Computed values

hybrid DFT (HSE06) predicts that an O3≡Si• dangling bond near the SiO₂/Si₀.₅Ge₀.₅(001) interface, with the Si₀.₅Ge₀.₅ pseudomorphically strained to Si (3.2 Å into the a-SiO₂ from interface 2) (remark: one site in one model) has a net spin moment (charge state -1) of 0.00 μB, a length of the Si atom's shortest bond, to O (charge state -1) of 1.664 Å and an intrinsic atomic orbital (IAO) charge of the Si atom (charge state -1) of 1.26 e.

DFT-PBEsol gives interstitial N at the coincidence interface of B20 CoSi(001) with Ta-terminated WC-type TaN(0001) (Γ = 1/1.54 atoms/nm², 8:21 interface supercell, twisted by 0°, TaN lattice strained -0.5% and -1.5%) (remark: the same calculation in r2SCAN missed its lab check; an idealized interface, with no sites tried inside the TaN; the interface was relaxed in a higher electronic state; the conductor would break within itself first) a Rice-Wang change in the work of separation per solute atom (negative if embrittling) (solute on the CoSi fracture surface) of 1.04 eV.

LAK on r2SCAN geometries predicts that an O atom (bonded to 1 In, 1 Ga and 1 Zn at 1.91 to 2.04 Å) in amorphous InGaZnO₄ quenched at 270 K/ps (defect-free quenched configuration #3) (remark: such values missed their lab check; a learned potential made the glass) has a quadrupole coupling C_Q of ¹⁷O of 5.29 MHz.

r2SCAN+rVV10 gives bis(cyclopentadienyl)dihydridomolybdenum adsorbed on a full inhibitor layer of acetylacetone (enol) (bound by Hacac + OH* → C5H7O2* + H2O; 3.6 per nm²), less one molecule per cell, on amorphous Al₂O₃ with 7.2×10¹⁴ OH/cm² (lateral cell area: 1.11 nm²) (remark: not checked against measurements; one patch of a glass that a learned potential made; the slab has a lower form) a molecular adsorption energy (negative if bound) of -0.66 eV.

DFT (r2SCAN) predicts that LaB₂C₂ [P4/mbm, #127] (r2SCAN-relaxed structure) has a mean Fermi velocity of 7.78 ×10⁵ m/s.

LDA on r2SCAN+rVV10 geometries predicts that a freestanding HfO₂ membrane with (010) faces and 6 cation layers, derived from the polar oIII polymorph (Pca2_1) (polar axis ∥ c, double-sided H₂O adsorption at 1 per 26 Å² per face) (remark: the same calculation in r2SCAN+rVV10 missed its lab check) has a surface energy (mean of both faces, relative to the crystal and free H2O at 0 K) of 0.72 J/m2 and an energy change from the bare film (per H2O taken up, negative if favorable) of -2.314 eV.

r2SCAN+rVV10 predicts that the reaction O-H* + SnCl4 → O-SnCl3* + HCl on amorphous SiO₂ with 4.1×10¹⁴ OH/cm² (lateral cell area: 1.45 nm²) (remark: one patch of a glass that a learned potential made; the slab has a lower form) has a length of the new Sn-O bond in the product of 1.97 Å.

ωB97X-D3(BJ) gives the abstraction RuF₅(g) + SiCl₃(g) → RuF₄(g) + SiCl₃F(g) a reaction entropy at 298 K and 1 bar of -5.9 J/(mol K) and a zero-point contribution to the reaction enthalpy of 1.6 kJ/mol.

r2SCAN+rVV10 gives adsorbed SiCl₄ on a bare monoclinic ZrO₂ (001) surface (associative (non-dissociative) adsorption at 0.93 nm⁻²) (remark: the surface is metastable, as it has a lower form; at best metastable, as a reacted form is lower in r2SCAN+rVV10) a net Bader charge on the adsorbate of 0.09 e and a vacuum level shift on adsorption of 0.50 eV.

r2SCAN+rVV10 predicts that GeCl4 adsorbed on clean germanium (100) surface with p(2×2) ordering of buckled dimers (lateral cell area: 1.28 nm²) has a change in the cell's dipole moment on adsorption (positive if its positive end points outward) of 0.14 e Å, a zero-point correction to the adsorption energy of 0.01 eV and a harmonic entropy of adsorption (250 °C, 1 bar) of -148 J/(mol K).

LAK on r2SCAN geometries gives ZnO (P63mc) with Al on 2.78% of the Zn sites (1.2×10²¹ cm⁻³) (periodic array of neutral dopants, at the undoped r2SCAN lattice, no spin-orbit coupling) (remark: not checked against measurements) a Fermi level above the conduction band edge of 1.169 eV.

PBE0-D3(BJ)//ωB97X-D3(BJ) gives the gas-phase dissociation RuCpEt → RuEt + Cp (remark: not checked against measurements; a species has a lower, rearranged form) a bond dissociation energy at 0 K of 4.07 eV.

DFT (LDA) predicts that wurtzite AlN with B on 4.17% of the cation sites ((0001) film at -1% biaxial strain, one quasi-random Al46B2N48 cell, uniform polarization reversal through the layered hexagonal structure) (remark: not checked against measurements) has a switching barrier of 479.1 meV per formula unit and an energy of the reversed state relative to the start, with the dopants left in place of 0.0 meV per formula unit.

B3LYP-D4/C-PCM gives the third transition state in the aqueous cleavage of the Si-O bond of Si(NH2)2(OH)-OSiH3 (a cluster model of silicon oxynitride) by HF with H3O⁺ (3 further explicit waters, etchant at 1 mol/L, its parts already together, associative path; at this point: Si-O forms) a Si-O distance (bond to the leaving group) of 1.653 Å, a magnitude of the imaginary frequency of 74 cm-1, a Si-O distance (forming bond) of 2.673 Å and an angle between the forming bond and the bond to the leaving group of 175 degrees.

RPBE predicts that interstitial C at the Σ5 (210)[001] symmetric tilt grain boundary in CsCl-type NiAl (1.36 solute atoms per nm²) (remark: not checked against measurements) has a segregation energy from the same sort of site in bulk NiAl (negative if bound) (most stable site) of -1.57 eV.

DFT (r2SCAN) predicts that TaN [P6̄m2, #187] (WC-type, (0001)[11̄00] shear under constant 2 GPa hydrostatic tension, other stress components relaxed, stress and strain relative to the hydrostatic state) has a stiffness of the softest long-wavelength acoustic wave (at 14% shear strain) of 53.6 GPa.